clean Cu(111) surface, reaction CoCp2 → Co(C5H5)* + C5H5* (CoCp2 = bis(cyclopentadienyl)cobalt), A = 0.88 nm² per cell | rev-vdW-DF2//r²SCAN+rVV10 (remark: r2SCAN+rVV10 missed its lab check on barriers; a higher saddle may lie on the way; an unconfirmed saddle) | activation barrier (from the adsorbed state): 1.82 eV | transition-state energy (relative to the separated reactants): 0.74 eV
Si(100)-(2×1), with one F on each dimer atom, etch step (*Si)SiF3 + HCl(g) → *SiH + SiClF3(g) (HCl breaking the last Si-Si back bond; once the site has reacted with 2 F2), 1.18 nm² cell | HSE06-D3(BJ)//r²SCAN+rVV10 with a CCSD(T) cluster correction (remark: r2SCAN+rVV10 missed its lab check on barriers) | activation barrier (from the adsorbed state): 2.03 eV | transition-state energy (relative to the separated reactants): 1.90 eV | overall barrier (largest rise from any state to a later one, desorption included): 2.03 eV
otherwise H-covered Si(001)-(2×1) with SB steps (nonrebonded), reaction CH3* + H* → CH4(g) (recombinative desorption) at two neighbouring atoms of a step's edge (Si-CH3 and Ge-H), A = 4.73 nm² per surface cell | HSE06-D3(BJ)//r²SCAN+rVV10 (remark: r2SCAN+rVV10 missed its lab check on barriers; a spin crossing wasn't calculated; a state with two lone dangling bonds may have a lower, spin-polarized form) | activation barrier: 2.75 eV
dimerized Ge(100)-(2×1) with one terminal Ge-H bond per dimer atom, etch step (*Ge)GeF3 + HF(g) → *GeH + GeF4(g) (HF breaking the last Ge-Ge back bond; once the site has reacted with 2 HF), simulation cell of 1.28 nm² | HSE06-D3(BJ)//r²SCAN+rVV10 with a ωB97M-V cluster correction (remark: r2SCAN+rVV10 missed its lab check on barriers; a lower path may exist) | activation barrier (from the adsorbed state): 2.38 eV | transition-state energy (relative to the separated reactants): 2.02 eV
bare TiN(100) slab, reaction Hf(OiPr)4 → C12H27HfO4* + H* (by C-H scission, with the H going to the surface's N; Hf(OiPr)4 = tetraisopropoxohafnium), A = 1.78 nm² per cell | RPBE//r²SCAN+rVV10 (remark: r2SCAN+rVV10 missed its lab check on barriers) | activation barrier (from the adsorbed state): 1.47 eV | transition-state energy (relative to the separated reactants): 1.83 eV
α-cristobalite SiO2(101) with single silanols (one OH per surface Si) at 4.9 per nm², reaction O-SiMe3* + ZrCp(NMe2)3 → O-Zr(C5H5)(NMe2)2* + SiMe3(NMe2) (inhibitor's displacement; following O-H* + SiMe3(NMe2) → O-SiMe3* + HNMe2; the grafted Si is bonded to one O of the surface), A = 1.63 nm² per surface cell | r²SCAN+rVV10 (remark: not checked against measurements; a lower path may exist) | activation barrier (from the adsorbed state): 2.19 eV | transition-state energy (relative to the separated reactants): 0.99 eV | reverse barrier (from the adsorbed products): 0.79 eV
bare MgO(100), etch step *OH + *OH → *O + H2O(g) (H2O forming from OH and a neighbouring OH; once the site has reacted with 2 HF), 1.41 nm² cell | rev-vdW-DF2//r²SCAN+rVV10 (remark: not checked against measurements; a higher saddle may lie on the way; the initial surface may have a lower form; the saddle covers only a later part of the step) | activation barrier: 0.42 eV
α-AlF3(01-12) with one extra AlF3 formula unit, ligand transfer F* + HCOOH → HCOO* + HF, which hands HCOO to the added Al atom (originally bonded to 5 F), surface area of 1.92 nm² per cell | r²SCAN+rVV10 (remark: this method missed its lab check on barriers; a higher saddle may lie on the way; a lower path may exist; the barrier may be largely the molecule's release from another site) | activation barrier (from the adsorbed state): 2.24 eV | transition-state energy (relative to the separated reactants): 0.07 eV | reverse barrier (from the adsorbed products): 1.15 eV
amorphous Al2O3 with 7.2 OH per nm², reaction C3H9OSi* + H2O → C3H10OSi + OH* at a full inhibitor layer of (dimethylamino)trimethylsilane (bound by SiMe3(NMe2) + H* → SiC3H9* + C2H7N; 2.7 per nm²), 1.11 nm² cell | ωB97M-V//r²SCAN+rVV10 (remark: r2SCAN+rVV10 missed its lab check on layers' densities and losses; a higher saddle may lie on the way; one patch of a glass that a learned potential made; other bonds change too; the slab has a lower form) | activation barrier (from the adsorbed state): 1.41 eV | transition-state energy (relative to the separated reactants): 0.52 eV
AlN(10-10), with one NH2 on each top Al and one H on each top N, reaction N-H* + MgCp2 → N-Mg(C5H5)* + CpH (first ligand exchange), 0.93 nm² cell | rev-vdW-DF2//r²SCAN+rVV10 (remark: r2SCAN+rVV10 missed its lab check on barriers; a higher saddle may lie on the way) | activation barrier (from the adsorbed state): 0.89 eV | transition-state energy (relative to the separated reactants): -0.08 eV | reverse barrier (from the adsorbed products): 0.15 eV | overall barrier (largest rise from any state to a later one, desorption included): 1.09 eV
clean TiSi2(001) with the C54 structure, reaction Mo(NMe2)4 → Mo(NMe2)3* + NMe2* (Mo(NMe2)4 = tetrakis(dimethylamido)molybdenum), A = 1.57 nm² per cell | RPBE//r²SCAN+rVV10 (remark: r2SCAN+rVV10 missed its lab check on barriers; its electronic state is in doubt; other bonds change too; the slab has a lower form) | activation barrier (from the adsorbed state): 0.38 eV | transition-state energy (relative to the separated reactants): -0.54 eV
amorphous TiO2 surface with an OH density of 4.1 nm⁻², reaction C5H13O2Si* + H2 → C5H14O2Si + H* at a full inhibitor layer of trimethoxy(propyl)silane (bound by Si(nPr)(OMe)3 + H* → SiC5H13O2* + CH4O; 2.0 per nm²), A = 1.46 nm² per cell | HSE06-D3(BJ)//r²SCAN+rVV10 (remark: r2SCAN+rVV10 missed its lab check on layers' densities and losses; one patch of a glass that a learned potential made) | activation barrier (from the adsorbed state): 2.25 eV | transition-state energy (relative to the separated reactants): 2.15 eV | reaction energy (from the separated reactants to the adsorbed products): 1.22 eV | reaction energy (from the separated reactants to the separated products): 2.32 eV | reaction energy (from the separated reactants to the separated products, with the surface annealed): 2.19 eV | desorption energy of the gaseous product: 1.10 eV
Mo(110) clean surface, reaction OMe* + H* → MeOH (ligand's removal by adsorbed hydrogen; following MeOH → OMe* + H*), A = 1.12 nm² per surface cell | r²SCAN+rVV10 (remark: not checked against measurements) | activation barrier: 1.95 eV | reverse barrier (from the adsorbed products): 0.24 eV | overall barrier (largest rise from any state to a later one, desorption included): 2.67 eV
H-covered 4H-SiC(000-1) with bilayer steps, apart from the reacting sites, reaction SiH2Cl* + H* → SiH2* + HCl(g) (elimination from an adsorbed fragment; the group's Cl leaves with the other site's H, and its Si atom bonds to that site) at two neighbouring atoms of a step's edge (Si-SiH2Cl and Si-H), A = 2.62 nm² per surface cell | rev-vdW-DF2//r²SCAN+rVV10 (remark: not checked against measurements) | activation barrier: 2.42 eV | reverse barrier (from the adsorbed products): 0.42 eV
β-phase Si3N4 (0001) surface functionalized with OH at 6.0 groups/nm² and NH at 6.0 groups/nm², etch step (*N)2(*NH)SiF + HF(g) + HF(g) → (*N)(*NH)SiF2 + *NH + HF(g) (HF breaking the Si-N back bond (to *N), with a second HF as the proton's relay), simulation cell of 1.50 nm² | rev-vdW-DF2//r²SCAN+rVV10 (remark: r2SCAN+rVV10 missed its lab check on barriers; the surface is metastable, as it has a lower form) | activation barrier (from the adsorbed state): 0.96 eV | transition-state energy (relative to the separated reactants): 0.10 eV | reverse barrier (from the adsorbed products): 0.25 eV
amorphous HfO2 with 6.7 OH per nm², reaction Hf(NEtMe)4 → HfC12H32N4(H)* (in which the surface's O-H bond parts, with what it took from the surface in brackets; Hf(NEtMe)4 = tetrakis(ethylmethylamido)hafnium) at a full inhibitor layer of (dimethylamino)trimethylsilane (bound by SiMe3(NMe2) + H* → SiC3H9* + C2H7N; 2.5 per nm²), less one molecule per cell,, 1.19 nm² cell | r²SCAN+rVV10 (remark: not checked against measurements; crowded by its periodic images; one patch of a glass that a learned potential made) | activation barrier (from the adsorbed state): 0.74 eV
clean Ru(0001) surface, reaction C3H7O* → C3H6 + O* + H* at a full inhibitor layer of isopropanol (bound by iPrOH → C3H7O* + ½ H2; 3.8 per nm²), A = 1.57 nm² per cell | rev-vdW-DF2//r²SCAN+rVV10 (remark: r2SCAN+rVV10 missed its lab check on layers' densities and losses; the saddle may be that of another motion) | activation barrier: 1.11 eV
Cu2O(100) with bridging OH at an areal density of 5.6/nm², standing in for copper's native oxide, reaction AlMe3 → AlMe2* + Me* (AlMe3 = trimethylaluminium), A = 1.43 nm² per cell | optB88-vdW//r²SCAN+rVV10 (remark: r2SCAN+rVV10 missed its lab check on barriers; the saddle covers only part of the step) | activation barrier (from the adsorbed state): 1.12 eV | transition-state energy (relative to the separated reactants): -0.19 eV
hydroxylated monoclinic-phase ZrO2 (-111), bridging OH site density 4.5 per nm², reaction O-H* + SiCl4 → O-SiCl3* + HCl (first ligand exchange), A = 1.33 nm² per surface cell | RPBE//r²SCAN+rVV10 (remark: r2SCAN+rVV10 missed its lab check on barriers; the products lie above the transition state; the saddle covers only part of the step) | activation barrier (from the adsorbed state): 0.11 eV | transition-state energy (relative to the separated reactants): 0.13 eV | overall barrier (largest rise from any state to a later one, desorption included): 0.13 eV
GaAs(110), with one OH on each top Ga and one H on each top As, etch step *Ga + *OH + HF(g) + HF(g) → *Ga-F + HF(g) + H2O(g) (HF turning OH into H2O, with a second HF as the proton's relay), 1.35 nm² cell | r²SCAN+rVV10 (remark: not checked against measurements; the surface is metastable, as it has a lower form) | activation barrier (from the adsorbed state): 0.09 eV | transition-state energy (relative to the separated reactants): -1.39 eV | reverse barrier (from the adsorbed products): 0.28 eV | overall barrier (largest rise from any state to a later one, desorption included): 1.27 eV
H/GaN(000-1), reaction Al(CH3)3(g) + H* → Al(CH3)2* + CH4(g) (exchange with a surface group; the molecule's C atom bonds to the surface group's H atom, and the rest of the molecule stays on the surface) at a surface N atom, θ(H) = 3/4, in-plane cell area 1.05 nm² | r²SCAN+rVV10 (remark: not checked against measurements) | activation barrier (from the adsorbed state): 1.38 eV | transition-state energy (relative to the separated reactants): -0.93 eV | reverse barrier (from the adsorbed products): 0.96 eV
amorphous MgSiO3 network, reaction Si-O + NH3 → Si-NH2 + H-O of one molecule with one Si-O bond, one representative site, d(Si–O) = 1.63 Å, ∠Si–O–Si = 125°, attacked Si bound to 4 O, leaving O to 2 Si | PBE0-D3(BJ) on r²SCAN+rVV10 geometries (remark: barely checked against measurements; a learned potential made the glass; other bonds change too; probably about 0.2 eV too low, to judge by coupled cluster on molecules; the search is unsure in glasses with a metal; includes the molecule's move from another atom, where it may react more easily) | activation barrier (from the molecule's lowest state beside the bond): 3.77 eV
Re(0001) with 1.0 O/nm² on the terrace, etch step *ReO2 + *O → ReO3(g) (the Re is an adatom, and takes O from the terrace), surface area of 1.05 nm² per cell | r²SCAN+rVV10 (remark: not checked against measurements; a higher saddle may lie on the way) | activation barrier: 1.30 eV | reverse barrier (from the adsorbed products): 0.49 eV
Si(001)-(2×1):H surface, apart from the reacting sites, reaction Si2H6(g) → SiH3* + SiH3* (dissociative adsorption; SiH3 goes to the Si atom and SiH3 to the Ga atom) at the two atoms of one dimer (bare Si and bare Ga), A = 2.36 nm² per surface cell | HSE06-D3(BJ)//r²SCAN+rVV10 with a ωB97M-V cluster correction (remark: r2SCAN+rVV10 missed its lab check on barriers) | activation barrier (from the adsorbed state): 0.65 eV | transition-state energy (relative to the separated reactants): 0.15 eV | overall barrier (largest rise from any state to a later one): 0.65 eV